When B2 Ir2 Sr1 in Fddd, orthorhombic ((001) plane strained biaxially by +4.5%, remaining dimensions unchanged) is calculated with OFR2, the density of states within about 0.2 eV of the Fermi level is 0.217 states/eV per atom. We ran N12 on Li2 Mg1 S4 Si1 in I-42m, tetragonal and found that its volume is 19 Å³ per atom. We ran r2SCAN on Fe1 P2 Sr1 V1 in I-4m2, tetragonal (remark: doubtful) and found that its density of states within about 0.2 eV of the Fermi level is 0.398 states/eV per atom, its spin polarisation near the Fermi level is -77.88 %, its shear modulus (Hill average) is 34.71 GPa, its Young's modulus (Hill average) is 89.71 GPa, its elastic constant C11 is 131.2 GPa and its elastic constant C12 is 44.76 GPa. We ran PBEsol on Cd1 Hg3 Mg1 Se5 in Imm2, orthorhombic (pressurized to 3 GPa) and found that its volume is 27 Å³ per atom. We ran r2SCAN on Cu2 Li1 S3 Se1 Ta1 in C2, monoclinic and found that its calculated band gap is 2.0 eV. We ran PBEsol on Co1 Ni5 in P-62m, hexagonal and found that its formation energy is 0.0 eV per atom. When Al8 Ir1 in I4/mmm, tetragonal (pressurized to 20 GPa) is calculated with mBEEF, the calculated band gap is 0.0 eV. We ran HSE06+BSE on indium pyrosilicate in Fd-3m, cubic (under biaxial strain of +2% in the (001) plane) and found that its refractive index at 589 nm with excitons is 1.975. We ran GW (G₀W₀@HSE06) on O7 Pb1 Si2 Zr1 in C2, monoclinic (in the CaZrSi2O7 lattice) and found that its calculated band gap is 6.0 eV. We ran HSE06+D3 on beta-indium(II) selenide and found that its volume is 30 Å³ per atom. We ran PET-OMAD-S+D3(BJ) (machine-learned potential) on Bi2Se2Te in R3m and found that its bulk modulus is 46 GPa. We ran HISS on Ni1 Ta5 W4 in P4/mmm, tetragonal and found that its calculated band gap is 0.0 eV. When Co1 Cu1 in Pmma, orthorhombic (pressurized to 20 GPa) is calculated with PET-OMat-S (machine-learned potential), the volume is 10 Å³ per atom. We ran r2SCAN+rVV10 on Nb2 Sn1 Te6 in C2/m, monoclinic and found that its density of states within about 0.2 eV of the Fermi level is 0.473 states/eV per atom. When C32H22O2 in P2_1/c, monoclinic (pressurized to 2 GPa) is calculated with TASK (remark: doubtful), the electron effective mass is 1.89 electron masses. When NiPtAuZn in P4/mmm (no spin) is calculated with r2SCAN, the volume is 14 Å³ per atom.